First-principles data

Formula & Functional & Remark & Free energy of adsorption with harmonic vibrational contributions at 200 °C and 10 Pa [eV] & Free energy of adsorption with harmonic vibrational contributions at 300 °C and 10 Pa [eV] & Free energy of adsorption with harmonic vibrational contributions at 400 °C and 10 Pa [eV] \\
\hline
Ta(N(CH3)2)5 adsorbed on N-terminated ε-TaN(10-11) & r²SCAN+rVV10//rev-vdW-DF2 & the same calculation in rev-vdW-DF2 missed its lab check on binding energies; some starts fell apart, so it may be short-lived & -1.27 & -0.88 & -0.49 \\
SiHI$_{3}$* on Si-terminated TiSi(210) (cell axes b < c < a) & optB88-vdW//rev-vdW-DF2 & the same calculation in rev-vdW-DF2 missed its lab check on binding energies; an adsorbate has partly split; some starts fell apart, so it may be short-lived & -0.88 & -0.62 & -0.36 \\
cyclo-C(CH$_{2}$)CHCHCHCH adsorbed on Rh(111) & RPBE//rev-vdW-DF2 & the same calculation in rev-vdW-DF2 missed its lab check on binding energies & -0.51 & -0.22 & 0.07 \\
cyclo-CH$_{2}$CH$_{2}$CH$_{2}$CH$_{2}$CH$_{2}$ adsorbed on W(110) & rev-vdW-DF2 & this method missed its lab check on binding energies & 0.56 & 0.80 & 1.04 \\
AlCp adsorbed on Al/Co-terminated CoAl(110) & RPBE//rev-vdW-DF2 & the same calculation in rev-vdW-DF2 missed its lab check on binding energies & -1.07 & -0.83 & -0.59 \\
H2O adsorbed on Si-terminated tetragonal MoSi2(112) & r²SCAN+rVV10//rev-vdW-DF2 & the same calculation in rev-vdW-DF2 missed its lab check on binding energies & 0.52 & 0.73 & 0.94 \\
HI adsorbed on Si-terminated PtSi(011) (axes b < a < c) & r²SCAN+rVV10//rev-vdW-DF2 & the same calculation in rev-vdW-DF2 missed its lab check on binding energies; some starts fell apart, so it may be short-lived & 0.72 & 0.92 & 1.12 \\
AlH(CH$_{3}$)Cl adsorbed on the Al/Sc termination of Al$_{3}$Sc(111) & rev-vdW-DF2 & this method missed its lab check on binding energies; some starts fell apart, so it may be short-lived & -0.39 & -0.13 & 0.13 \\